Computed values

1. trigonal NiCu2Al3(10-10) surface (P-3m1), film 3.6 angstroms in thickness: revPBE D(E) averaged from about 0.2 eV below to about 0.2 eV above EF 0.476 states/eV per atom
2. rhombohedral Sc4IrCuZn2 (R-3m), point defect Y_{Sc} (next to 1 Cu, 3 Ir and 4 Zn), 1 in every 16 substituted: r²SCAN+SOC (remark: doubtful: the average over energy may be far from the value at the Fermi level itself, and can even change the other way) D(E) averaged from about 0.4 eV below to about 0.4 eV above EF 0.572 states/eV per atom
3. trigonal Nb3Mo3Al2C4 (P-3m1), point defect Ti_{Mo} (6-fold site), doped with 11.1% titanium: DFT (r2SCAN) D(E) averaged from about 0.4 eV below to about 0.4 eV above EF 0.405 states/eV per atom
4. hexagonal Co2Al5 (P6_3/mmc), point defect Zn_{Al} (next to 10 Al and 3 Co), 1 in every 20 substituted: DFT (LDA) (remark: doubtful: it includes the strain energy of another functional's geometry) substitutional energy 0.56 eV